Simulation summary

r2SCAN run on TlMgAlF6 [F-43m] finished: volume per atom = 13 Å3/atom